First-principles data

Within r²SCAN + transition-state theory with r²SCAN vibrations, Al$_3$Os$_2$ (space group I4/mmm) (stoichiometric compound) (remark: this method missed its lab check on diffusion in compounds; a lower path may exist; uses lower magnetic states in which it wasn't relaxed) is found to have an Arrhenius activation energy of the basal-plane mass-transport diffusion coefficient of Os (not the tracer coefficient) at 300 °C of 4.39 eV, a lg(D$_{⊥c}$/(cm²/s)) of Os, net-transport non-tracer diffusivity, T = 100 °C of -62.0, a lg(D$_{⊥c}$/(cm²/s)) of Os, net-transport non-tracer diffusivity, T = 300 °C of -41.3, a lg(D$_{⊥c}$/(cm²/s)) of Os, net-transport non-tracer diffusivity, T = 400 °C of -35.6, an in-plane (basal) D$_0$ for net mass transport of Os, non-tracer of 0.002 cm²/s and an activation volume for Os diffusion perpendicular to the c axis, net transport rather than tracer of 0.95 atomic volumes.